transition-state theory on optB88-vdW//r2SCAN+rVV10 gives the reaction HfCp2Me2 → Hf(C5H5)2Me* + Me* (HfCp2Me2 = bis(cyclopentadienyl)dimethylhafnium) at a full inhibitor layer of (dimethylamino)trimethylsilane (bound by SiMe3(NMe2) → SiC5H14N* + ½ H2; 2.0 per nm²), less one molecule per cell, on bare W(110) (1.48 nm² cell, gas at 10 Pa) (remark: not checked against measurements; with estimated vibrations) a log10 of forward reaction events per site per second at 250 °C, disregarding the reverse reaction of 4.1. transition-state theory on r2SCAN+rVV10 gives the reaction O-H* + Mo(C6H6)2 → O-Mo(C6H6)(C6H6·H)* at a full inhibitor layer of (dimethylamino)trimethylsilane (bound by SiMe3(NMe2) + H* → SiC3H9* + C2H7N; 2.8 per nm²), less one molecule per cell, on amorphous SiO2 surface with an OH density of 4.1 nm⁻² (cell footprint 1.45 nm², gas pressure set to 10 Pa) (remark: not checked against measurements; a structure isn't fully relaxed; one patch of a glass that a learned potential made; the slab has a lower form; with estimated vibrations) a log10 of forward reaction events per site per second at 250 °C, disregarding the reverse reaction of -14.4. transition-state theory on optB88-vdW//r2SCAN+rVV10 predicts that the reaction CF3COOH → O2CCF3* + H* (with the H going to the surface's N) on pristine (100) surface of TiN (cell footprint 1.16 nm², gas pressure set to 10 Pa) (remark: r2SCAN+rVV10 missed its lab check on sticking probabilities; no saddle was found) has a log10 of forward reaction events per site per second at 250 °C, disregarding the reverse reaction of 4.3. transition-state theory on rev-vdW-DF2//r2SCAN+rVV10 gives the reaction C2H3O2* → C2H3O* + O* at a full inhibitor layer of acetic acid (bound by AcOH → C2H3O2* + H*; 3.2 per nm²) on clean (001) surface of C54-TiSi2 (1.57 nm² supercell) (remark: r2SCAN+rVV10 missed its lab check on layers' densities and losses; no saddle was found; the slab has a lower form) a log10 of forward reaction events per site per second at 250 °C, disregarding the reverse reaction of 11.9.